First-principles data

At the r2SCAN+SOC level, a Va_{Ba}× center in tetragonal Au₄Pd₄Ba₃ (I-42m, tetragonal) (vs. pure elements, 33 atoms/cell) (remark: doubtful: it includes the strain energy of another functional's geometry) shows a defect formation energy of 3.45 eV.
According to TM, Fe2NiAs (I4/mmm) has a net moment of 1.39 μB per atom.
According to RS-DDH, orthorhombic ordered Rb₀.₅K₀.₅Mg₃CdP₃ (Fmm2, orthorhombic) has a theoretical band gap of 1.96 eV.
According to HSE06, a (10-10)-oriented surface of trigonal CrLiSe₂ (P-3m1, trigonal) (9.5 Å thick film) has a theoretical band gap of 1.03 eV.
According to PBEsol, orthorhombic AlAuCaSr (Amm2, orthorhombic) has a density of states within about 0.4 eV of the Fermi level of 0.772 states/eV per atom.
At the r²SCAN level, a neutral H interstitial in Ba4MnTaO8 (Cmmm) (28-atom cell, from the pure elements) shows a defect formation energy of 0.39 eV.
According to AM05, the (110) surface of NbW4Mo5 (P4/mmm) (8.9 Å film) has a work function of 4.32 eV.
According to r²SCAN, YSc5Ga6O18 (P3) has a theoretical band gap of 3.79 eV.
According to PBEsol+D3(BJ), a neutral La-on-Sr antisite (site 2 of 2) in NaSr2LaS4 (P2/m) (32-atom cell, from the pure elements) (remark: doubtful: it includes the strain energy of another functional's geometry) has a defect formation energy of 0.05 eV.
According to revTPSS, rhombohedral CrSb₃SeS₇ (R3m, rhombohedral) has a density of states within about 0.4 eV of the Fermi level of 0.295 states/eV per atom, a spin polarisation near the Fermi level of -5.21 % and a largest spin moment on one atom of 2.488 μB.
According to r2SCAN+D3(BJ), Hf2Zr2TiSe10 (Cm) has an energy of formation of -1.50 eV per atom.
According to SOGGA, the (11-20) surface of Ba4SSe3 (R-3m) (4.6 Å film) has a theoretical band gap of 2.55 eV.
At the PBEsol level, a (111)-oriented surface of cubic iron (Fm-3m, cubic) (11.8 Å thick film) (remark: doubtful) shows a density of states within about 0.2 eV of the Fermi level of 1.601 states/eV per atom, a spin polarisation near the Fermi level of 1.81 % and a largest spin moment on one atom of 1.413 μB.
At the PET-OMat-S (machine-learned potential) level, Fe3Co4PdB8 (P1) shows a transverse speed of sound in a polycrystal of 4.042 km/s and an elastic Debye temperature of 667.9 K.
According to r2SCAN50, tetragonal TiSr₃O₅ (I4/mcm, tetragonal) has a theoretical widest gap near the Fermi level of 7.971 eV and a theoretical gap between filled and empty levels of 7.971 eV.
According to PBEsol, hexagonal AlWNb₂C₂ (P6₃mc, hexagonal) has a density of states within about 0.4 eV of the Fermi level of 0.394 states/eV per atom.
According to HSE06, VPd2NiGe2 (P21/m) has a density of states within about 0.4 eV of the Fermi level of 0.409 states/eV per atom.
At the vdW-DF3-opt2 level, the (001) surface of Cr (Pm-3n) (10.7 Å film) shows a density of states within about 0.2 eV of the Fermi level of 1.145 states/eV per atom.
At the r²SCAN level, VWO5 (P4/n) (remark: doubtful) shows a hole mass (harmonic mean over directions) of 2.458 m_e.
According to PBEsol, a (001)-oriented surface of orthorhombic Al₂AuCa (Cmcm, orthorhombic) (3.5 Å thick film) has a work function of 3.89 eV.
At the PBEsol level, rhombohedral barium hexafluorostannate (R-3m, rhombohedral) shows an onset of strong absorption (10 per μm) of 6.239 eV, a reflectance at 589 nm of 5.180 %, a refractive index at 589 nm of 1.589, an extinction coefficient at 589 nm of 0.000, a refractive index at 193 nm of 1.923 and an extinction coefficient at 193 nm of 0.211.
At the DSH level, rhombohedral Rh₃CoAs₄S₄ (R3, rhombohedral) shows a theoretical band gap of 1.58 eV.
According to PBEsol, a Fe_{Ti}× center (site 3 of 3) in monoclinic FeTi₅N₆ (C2/m, monoclinic) (vs. pure elements, 36 atoms/cell) (remark: not the ground state) has a defect formation energy of 4.22 eV.
According to r²SCAN, a Ga_{Zn} center in tetragonal ZnIr₃W₂ (P4/mmm, tetragonal) (1 out of 4) has a lattice constant a of 2.799 Å, a lattice constant c of 11.09 Å, a mean distance from the doped site to its 12 nearest neighbours of 2.704 Å and a change in volume per atom of 0.073 %.